Computed values

tetragonal Ca<sub>3</sub>AsClBr<sub>2</sub> (space group P4/mmm, tetragonal) by optB88-vdW → reciprocal of the direction-averaged inverse hole effective mass 0.373 mₑ
tetragonal Sn<sub>3</sub>Pb<sub>5</sub>O<sub>8</sub> (space group I4mm, tetragonal) by r2SCAN → reciprocal of the direction-averaged inverse hole effective mass 1.700 mₑ, median of the energy distribution of optical transitions 5.046 eV
Si2HCl5 (space group P21/c), +3.6% uniaxial strain along [001] by rVV10 → reciprocal of the direction-averaged inverse hole effective mass 2.591 mₑ, strain energy per atom 0.992 meV per atom, longitudinal stress in uniaxial tension (+) or compression (−) 0.332 GPa
NaBaHgBi (space group F-43m), +1.5% biaxial strain in the (111) plane, other dimensions held by LMBJ → reciprocal of the direction-averaged inverse hole effective mass 0.687 mₑ
tetragonal FrK<sub>2</sub>NbO<sub>4</sub> (space group I-42m, tetragonal) by PBEsol → reciprocal of the direction-averaged inverse hole effective mass 2.658 mₑ, isotropic shear modulus μ (Hill approximation) 10.38 GPa, Young's modulus (Voigt–Reuss–Hill average) 28.11 GPa, c<sub>11</sub> 67.31 GPa, c<sub>12</sub> 18.48 GPa
monoclinic BaPbHgO<sub>2</sub>Br<sub>2</sub> (space group Cm, monoclinic) by HLE17 (remark: doubtful) → reciprocal of the direction-averaged inverse hole effective mass 3.505 mₑ
monoclinic Si<sub>3</sub>CSe<sub>8</sub> (space group C2, monoclinic) by vdW-DF2 → reciprocal of the direction-averaged inverse hole effective mass 1.190 mₑ, isotropic shear modulus μ (Hill approximation) 5.68 GPa, Young's modulus (Voigt–Reuss–Hill average) 15.20 GPa, ν (Hill average) 0.338, longitudinal acoustic velocity (polycrystalline average) 2.695 km s⁻¹
C2H12Tl2N2 (space group P21/c) by MVS → reciprocal of the direction-averaged inverse hole effective mass 1.863 mₑ